Q: What does DFT (PBE) give for Fe6GaSb [P-6m2] (spins alternating (0001) planes)?
A: The volumetric mass density is 8.469 g/cm^3 and the ⟨d_NN⟩ is 2.526 Å.

Task: estimate the DFT (r2SCAN) result for orthorhombic hafnium cobalt iridium silicide HfCoIrSi2 [Cmme, #67].
Answer: volumetric mass density 11.30 g/cm^3, ⟨d_NN⟩ 2.385 Å, unit-cell parameter a 5.517 Å, b lattice parameter 9.569 Å, c 5.408 Å and ⟨d⟩ from the Ir site to its 4 NNs 2.366 Å

Q: What does DFT (PBE) give for LuAlO3 [R3c]?
A: The volumetric mass density is 8.049 g/cm^3, the ⟨d_NN⟩ is 1.949 Å, the unit-cell parameter a is 5.235 Å, the c is 13.04 Å and the ⟨d⟩ from the Lu site to its 6 NNs is 2.262 Å.
Experimentally, LuAlO3 (perovskite, Pnma) has a density of 8.34 g/cm³ (single crystal).

Task: estimate the DFT (PBEsol) result for Cr4AlS8 [F-43m].
Answer: volumetric mass density 4.066 g/cm^3, ⟨d_NN⟩ 2.212 Å, unit-cell parameter a 9.294 Å and ⟨d⟩ from the Cr site to its 9 NNs 2.445 Å